Calculated properties

* Zr diffusion along the Σ13 (320)[001] symmetric tilt grain boundary in fcc Cu: RPBE (remark: the same calculation in r2SCAN missed its lab check; may depend on the cell's width) Em^[2-30] (Zr interstitial/interstitialcy) 1.94 eV